Formula & Space group & Case & Theory & Remark & Result \\
\hline
AgZnGaTe$_{3}$ & I$\bar{4}$2d & - & DD-RSH-CAM with spin-orbit coupling & - & calculated energy band gap 1.47 eV \\
Li$_{2}$NiSiO$_{4}$ & Pmn2$_{1}$ & - & r2SCAN+U & - & calculated energy band gap 3.62 eV \\
Ba$_{4}$MgSi$_{2}$N$_{6}$ & Fddd & - & HSE06 hybrid DFT & - & smallest HSE06 direct gap between the first and second conduction bands near the band edge (up to 5 eV) 0.35 eV \\
Mg$_{7}$FeV$_{8}$O$_{16}$ & P$\bar{1}$ & - & HSE06 hybrid DFT & the magnetic order is undecided & magnetic moment 0.12 μB per atom \\
Fe$_{3}$Pd$_{4}$ & C2/m & - & r2SCAN meta-GGA & - & crystal elongation from the Wulff construction 1.02; equilibrium morphology flatness 1; area fraction of the dominant facet family in the Wulff shape 29 %; mean surface energy of the equilibrium morphology 1.748 J m-2; formation energy E$_{f}$ of 5 nm NPs 0.088 eV atom⁻¹; ECS sphericity 0.94 \\
La32PN31 & P4mm & - & r2SCANh & - & atomic volume 19.0 A^3/atom \\
(001)-oriented Ba$_{3}$In$_{2}$O$_{6}$ surface & I4/mmm & - & r2SCAN+rVV10 & - & E$_{vac}$ − E$_{CBM}$ (semilocal DFT) 3.13 eV; ionization energy (IE) calculated with a semilocal XC functional 4.46 eV \\
ThW$_{2}$Si$_{2}$C & P4/mmm & - & r2SCAN meta-GGA & - & modulus of elasticity in shear 113 GPa; Young's modulus (Y) 288 GPa \\
YZn$_{2}$ & Fd$\bar{3}$m & - & r2SCAN+rVV10 & - & calculated energy band gap 0.00 eV \\
(100)-oriented Ni$_{4}$Au$_{2}$Si$_{7}$ surface & C2/m & no spin & r2SCAN meta-GGA & - & surface energy σ 1.46 J m-2 \\
Hg$_{2}$CdTe$_{2}$S & Cmc2$_{1}$ & - & r2SCAN+rVV10 & - & calculated density 7.10 g/cc; ΔE vs. competing phases 56 meV atom⁻¹; cohesive energy per atom 2.13 eV atom⁻¹ \\
MgZn$_{4}$Te$_{5}$ & I$\bar{4}$ & - & r2SCAN+rVV10 & - & incompressibility 49 GPa \\
Sr$_{16}$Mn$_{7}$Mo$_{8}$AsO$_{48}$ & P1 & - & r2SCAN+U & - & atomic volume 13.0 A^3/atom \\
Y3HfO6 & P21/m & - & r2SCAN meta-GGA & - & E$_{f}$ -3.58 eV atom⁻¹ \\
(331)-oriented pyrochlore Hg$_{2}$Sb$_{2}$O$_{7}$ surface & - & - & r2SCAN+rVV10 & may be polar & surface energy σ 1.70 J m-2 \\
MnPt5Sb & P4/mmm & - & r2SCAN meta-GGA & - & incompressibility 196 GPa \\
(001)-oriented Sc$_{3}$CoC$_{4}$ surface & Immm & - & RPBE & - & H adsorption energy (RPBE) -0.37 eV; N adsorption energy (RPBE) -0.77 eV; difference in energy of adsorption (H minus N) at the GGA-RPBE level 0.40 eV \\
MnP-type NiSi & Pnma & oxygen at an interstitial site (O$_{\mathrm{i}}$) & r2SCAN meta-GGA & with the framework broken & interstitial oxygen binding energy 0.12 eV \\
(201)-oriented KCd$_{2}$Sb$_{2}$ surface & P4/nmm & - & r2SCAN+rVV10 & - & electron work function 3.47 eV \\
(221)-oriented Ba$_{3}$Ge$_{5}$ surface & Cmcm & - & DFT-LDA & - & surface energy σ 0.67 J m-2 \\
pyrochlore Lu$_{2}$Ru$_{2}$O$_{7}$ & - & neutral missing oxygen atom (V$_{\mathrm{O}}$), O-rich & r2SCAN meta-GGA & - & ΔE$_{f}$ 3.88 eV \\
Gd3AlO & P4/mbm & - & r2SCAN meta-GGA & - & E$_{f}$ -1.43 eV atom⁻¹ \\
(011)-oriented La$_{5}$RhBi$_{2}$ surface & Pnma & - & r2SCAN+rVV10 & - & electron work function 2.95 eV \\
SiPN3 & P21 & neutral N vacancy & r2SCAN meta-GGA & - & vacancy-induced change in total magnetic moment 1 Bohr magnetons \\
Th$_{4}$SiS$_{3}$ & I4/mmm & - & r2SCAN+rVV10 & - & magnetic moment 0.00 μB per atom \\
HgAu2SnSe3S & Cm & - & r2SCAN+rVV10 & - & calculated energy band gap 0.44 eV \\
HgCd$_{2}$Te$_{3}$ & Cc & - & HSE06+D3 & - & magnetic moment 0.00 μB per atom \\
BiSb$_{15}$Br$_{48}$ & Cm & - & HSE06+D3 & - & E$_{f}$ -0.63 eV atom⁻¹ \\
Ti2Mo2C3 & C2/m & (31-1) surface & r2SCAN meta-GGA & - & surface energy σ 1.99 J m-2 \\
PdTe$_{5}$ & P2/m & - & r2SCAN+rVV10 & - & magnetic moment 0.00 μB per atom \\
NbFeAl & Cmcm & - & r2SCAN meta-GGA & 32% if the elements aren't told apart & area fraction of the dominant facet family in the Wulff shape 25 % \\
In4As3P & Pmm2 & C on P's site & a hydrogen-like model (on r2SCAN+rVV10's band mass) & a hydrogen-like estimate & E$_{A}$ − E$_{V}$ 0.02 eV; ionization energy of the deepest defect level, measured from the nearer band edge 0.02 eV \\